| Formula | System | Theory | Remark | E_a (forward) [eV] |
|---|---|---|---|---|
| a regular In-O bond near the interface of Al2O3 on cation-terminated In0.5Ga0.5As(001) | 0.5 Å into the amorphous Al2O3 from interface 1, the upper cation-terminated (001) face of In0.5Ga0.5As against Al2O3, total charge 0, reaction: among the atoms of In-O + H2, a step that breaks As-In, As-In, Ga-O, In-O and H-H and forms In-O, In-O, Ga-H and O-H | HSE06 hybrid DFT | one path at one site in one model; a more direct path may be much lower; not checked against measurements | 0.57 |